{"compound": "monoclinic Li₂PbGeS₃Se", "space_group": "Cm", "method": "LDA", "remark": "doubtful: it includes the strain energy of another functional's geometry", "E_f [eV atom⁻¹]": -0.86}
{"compound": "trigonal Nb₃TeI₇", "space_group": "P3m1", "method": "SevenNet-l3i5+D3(BJ) (machine-learned potential)", "E_f [eV atom⁻¹]": -0.80}
{"compound": "tetragonal Ta₂Mn₃Al", "space_group": "P4/mmm", "method": "PBEsol", "E_f [eV atom⁻¹]": -0.24}
{"compound": "Zr2AlO5", "space_group": "Cmcm", "method": "HSE06", "remark": "doubtful: it includes the strain energy of another functional's geometry", "E_f [eV atom⁻¹]": -3.22}
{"compound": "monoclinic CdGa₄O₇", "space_group": "C2/c", "method": "MACE-MPA-0 (machine-learned potential)", "E_f [eV atom⁻¹]": -1.90}
{"compound": "orthorhombic Sr₂TaNbO₇", "space_group": "Amm2", "method": "PBEsol", "E_f [eV atom⁻¹]": -3.10}
{"compound": "tetragonal Y₂RuZnC", "space_group": "P4/mmm", "method": "HSE06", "E_f [eV atom⁻¹]": -0.52}
{"compound": "tetragonal Ag₈Pb", "space_group": "I4/mmm", "method": "MACE-MPA-0 (machine-learned potential)", "E_f [eV atom⁻¹]": 0.03}
{"compound": "triclinic Mg₃ZnGe₂Si₂O₁₂", "space_group": "P1", "method": "SevenNet-l3i5+D3(BJ) (machine-learned potential)", "E_f [eV atom⁻¹]": -2.39}
{"compound": "trigonal Cs₃Rb₃Bi₂", "space_group": "P3m1", "method": "PBEsol", "E_f [eV atom⁻¹]": -0.38}
{"compound": "gamma-PbGe₄O₉", "method": "PBEsol", "E_f [eV atom⁻¹]": -1.64}
{"compound": "monoclinic ReMo₃SSe₇", "space_group": "Pm", "method": "rev-vdW-DF2", "E_f [eV atom⁻¹]": -0.58}
{"compound": "Ti2V2C3", "space_group": "R-3m", "method": "PET-OMat-S (machine-learned potential)", "E_f [eV atom⁻¹]": -0.59}
{"compound": "tetragonal MnPd₂Pt₉", "space_group": "P4/mmm", "method": "r2SCAN", "E_f [eV atom⁻¹]": -0.20}
{"compound": "tetragonal Na₂LaYS₄", "space_group": "I4̄m2", "method": "PET-MAD-S 1.6 (machine-learned potential)", "E_f [eV atom⁻¹]": -2.16}
{"compound": "La3Hg2Sn4", "space_group": "C2/m", "method": "PBEsol", "E_f [eV atom⁻¹]": -0.69}
{"compound": "monoclinic Hf₂W", "space_group": "C2/m", "method": "rMS-RPBEl", "remark": "doubtful: it includes the strain energy of another functional's geometry", "E_f [eV atom⁻¹]": 0.06}
{"compound": "NdSCl", "space_group": "P4/nmm", "method": "r2SCAN", "E_f [eV atom⁻¹]": -2.26}
{"compound": "rhombohedral RbRuO₃", "space_group": "R3̄m", "method": "LDA", "remark": "doubtful: it includes the strain energy of another functional's geometry", "E_f [eV atom⁻¹]": -1.59}
{"compound": "orthorhombic HfSb₂", "space_group": "Pnma", "method": "MACE-MPA-0 (machine-learned potential)", "E_f [eV atom⁻¹]": -0.42}
{"compound": "monoclinic Pb₆Se₅", "space_group": "C2/m", "method": "MACE-MPA-0 (machine-learned potential)", "E_f [eV atom⁻¹]": -0.43}
{"compound": "tetragonal MgMnCu₄Zn₂", "space_group": "P4/mmm", "method": "SCAN", "remark": "doubtful: it includes the strain energy of another functional's geometry", "E_f [eV atom⁻¹]": -0.11}
{"compound": "monoclinic Cu₄ZnSn", "space_group": "C2/m", "method": "r2SCAN", "E_f [eV atom⁻¹]": 0.03}
{"compound": "CaTl2MoWO8", "space_group": "R3m", "method": "r2SCAN", "E_f [eV atom⁻¹]": -2.18}